Calculated properties

* PrIrSi (space group P4/nmm): GGA-PBEsol density 10.39 g/cm³, mean distance to the nearest neighbour 2.639 Å, lattice constant a 4.053 Å, lattice constant c 7.026 Å, mean distance from the Ir site to its 4 nearest neighbours 2.441 Å
* Mg3Be4STe6 (space group R3m): r²SCAN density 4.190 g/cm³, mean distance to the nearest neighbour 2.447 Å, lattice constant a 4.145 Å, lattice constant c 72.44 Å, mean distance from the Be site to its 4 nearest neighbours 2.479 Å
* URuGa5 (space group P4/mmm): GGA-PBEsol (remark: not the ground state) density 9.327 g/cm³, mean distance to the nearest neighbour 2.639 Å, lattice constant a 4.285 Å, lattice constant c 6.669 Å, mean distance from the Ru site to its 8 nearest neighbours 2.520 Å; vs measured: c = 6.8 Å (HoGa5Co type)
* ZrCo6Ge6 (space group P6/mmm): r²SCAN density 8.713 g/cm³, mean distance to the nearest neighbour 2.428 Å, lattice constant a 5.023 Å, lattice constant c 7.680 Å, mean distance from the Zr site to its 20 nearest neighbours 3.029 Å; vs measured: density = 8.45 g/cm³, a = 5.061, c = 7.808 Å (single crystal, X-ray diffraction)
* Hf2WRu3Si3 (space group Amm2): r²SCAN density 11.47 g/cm³, mean distance to the nearest neighbour 2.519 Å, lattice constant a 3.695 Å, lattice constant b 10.95 Å, lattice constant c 6.646 Å, mean distance from the Hf site to its 11 nearest neighbours 2.838 Å
* Cu3SO4F (space group P-43m): r²SCAN density 5.104 g/cm³, mean distance to the nearest neighbour 1.827 Å, lattice constant a 4.633 Å, mean distance from the Cu site to its 6 nearest neighbours 2.263 Å
* BaZnHgGa2 (space group Imm2): r²SCAN density 7.641 g/cm³, mean distance to the nearest neighbour 2.829 Å, lattice constant a 4.577 Å, lattice constant b 4.652 Å, lattice constant c 11.08 Å, mean distance from the Hg site to its 4 nearest neighbours 2.736 Å
* IrIn4 (space group Im-3m): r²SCAN density 8.887 g/cm³, mean distance to the nearest neighbour 2.704 Å, lattice constant a 6.244 Å, mean distance from the Ir site to its 8 nearest neighbours 2.704 Å